| compound | system | functional | remark | Ta-H bond distance [Å] | distance from Ta to its nearest bonded N neighbour [Å] | largest bonded Ta–N distance [Å] |
|---|---|---|---|---|---|---|
| distorted, bare (100) slab of cubic TaN | surface Ta atom (bonded to H and 5 N; 0.6 Å below the adsorbate-free surface's top heavy atom; one of 4 alike) beside reacted SiH4 (split into SiH2 (on N and Ta) and 2 × H (on Ta)), areal coverage of 0.65 per square nanometer | r²SCAN+rVV10 | the thin slab distorts; the surface is metastable, as it has a lower form; other products may be lower | 1.88 | 2.16 | 2.31 |